Calculated properties

TMS-functionalized SiO2(101) (α-cristobalite, 2.4 OTMS and 2.4 OH per nm²), band of the antisymmetric Si-O stretch of O bonded to two Si (the lower in wavenumber of 2 such; 3 modes per cell), computational cell 1.6 nm² in area
functional: rev-vdW-DF2
remark: such values missed their lab check in r2SCAN+rVV10; one of several forms of this termination
harmonic vibrational frequency (intensity-weighted average): 1027 cm-1

Si(111) with each topmost Si atom capped by a single H, band of the umbrella of CH3 bonded to C (3 modes per cell) at the reacting site after the step Si-H* + Hf(NEtMe)4 → Si-Hf(NEtMe)3* + HNEtMe, computational cell 1.2 nm² in area
functional: PBEsol
remark: the product may have lower forms
harmonic vibrational frequency (intensity-weighted average): 1324 cm-1